First-principles data

## adsorbed cyclo[C(CH(CH2)2)CCHC(CH3)(O)CCH] on the Ru(10-15) surface
r²SCAN+rVV10//rev-vdW-DF2 results
remark: the same calculation in rev-vdW-DF2 missed its lab check
formation energy taking CH4(g), H2O(g) and H2(g) as reference states: 9.35 eV